Simulation summary

At the rVV10 level, tetragonal hafnium molybdenum nitride (Hf₄MoN₄) (space group I4/m, No. 87) shows a density of states within about 0.2 eV of the Fermi level of 0.209 states/eV per atom.